Computed values

Task: estimate the HSE result for the point defect Ga_Zn in ordered Mg0.5Zn0.5O in Pmc21, orthorhombic (atomically ordered alloy).
Answer: Ga–O nearest-neighbour bond length for charge +1 1.86 Å and off-center distance of the Ga dopant, charge state +1 0.01 Å